Simulation summary

thermal ALD of Cu on Cu(111) from Cu(dmap)2, then SiH4, doses: 10 Pa for 2 s then 100 Pa for 10 s, with 5 s purges, dmap: 1-dimethylamino-2-propoxide; a mean-field microkinetic model on optB88-vdW//rev-vdW-DF2 (worse than guessing on published processes) (remark: this model missed its lab check; depends on steps whose barriers are unknown; the precursor already loosens a ligand as it lands; the model has no sink for the precursor's carbon, so any that stays limits growth; unlimited, CVD-like growth from an endless supply of gas, with solid Si favoured); net Cu growth per cycle (100 °C) 88 atoms/nm²; net Cu growth per cycle (200 °C) 8300 atoms/nm²; net Cu growth per cycle (300 °C) 120000 atoms/nm²; net Cu growth per cycle (400 °C) 120000 atoms/nm²